At the HSE06 level, V_C near the Al<sub>2</sub>O<sub>3</sub>/4H-SiC(0001) interface (SiC side of interface 1 between Si-face 4H-SiC(0001) and Al<sub>2</sub>O<sub>3</sub>, depth 1.4 Å, site with bonds to 4 Si) (remark: one site in one model; a metastable level; the defect moves or rebonds away from this site; this method missed its lab check) shows an E(+1/0) − E<sub>V</sub>, with E<sub>V</sub> of amorphous Al<sub>2</sub>O<sub>3</sub> of 3.39 eV and an E<sub>c</sub> − E(+1/0), amorphous Al<sub>2</sub>O<sub>3</sub> of 2.05 eV. At the HISS level, interstitial H near the interface of amorphous Al2O3 on amorphous SiO2 (4.3 Å into the amorphous SiO2 from interface 2, bonded to 1 O at charge +1, bonded to 1 Si at charge -1) (remark: one site in one model; a metastable level in HSE06; its rebonding leaves an atom further out short of a bond; the H stays a proton, with its electrons on the stack's own atoms; the same calculation in HSE06 missed its lab check) shows an E(0/-1) − E<sub>V</sub>, with E<sub>V</sub> of amorphous Al<sub>2</sub>O<sub>3</sub> of 4.23 eV.